First-principles data

Q: What does r2SCAN meta-GGA give for Cr3Si-type Mo3Sn?
A: The length of lattice vector a is 5.094 Å, the density is 10.22 g/cc, the average nearest-neighbor distance ⟨d_NN⟩ is 2.622 Å and the average distance between Mo and its 14 nearest neighbours is 2.960 Å.
Measurements on it find a = 5.094 Å (A15).

Q: What does DFT (PBEsol) give for ErS4V (I41/amd)?
A: The density is 4.168 g/cc, the average nearest-neighbor distance ⟨d_NN⟩ is 2.229 Å, the length of lattice vector a is 8.827 Å, the unit cell dimension c is 7.087 Å and the average distance between V and its 4 nearest neighbours is 2.121 Å.